Calculated properties

## monoclinic hafnia (P2₁/c), nearest-neighbor Vac_O–Vac_O pair, in its lowest form at each charge
HSE06 hybrid DFT results
remark: the pair may not be bound; not checked against measurements
lowest principal value of the elastic dipole (positive if it expands the crystal) (charge +4, Fermi level at the valence band top): -0.1 eV
middle principal value of the elastic dipole (positive if it expands the crystal) (charge +4, Fermi level at the valence band top): 4.4 eV
highest principal value of the elastic dipole (positive if it expands the crystal) (charge +4, Fermi level at the valence band top): 24.1 eV